Computed values

Compound  Space group  Method  Result
Mn2CrO4  Fd-3m  r2SCAN+rVV10  density 4.93 g/cm³; energy above competing phases 224 meV/atom; cohesive energy 5.19 eV/atom
TiNbCo  Fmmm  DFT-PBE  density 7.29 g/cm³; energy above competing phases 44 meV/atom; cohesive energy 5.99 eV/atom; states at Fermi level 1.31 per eV per atom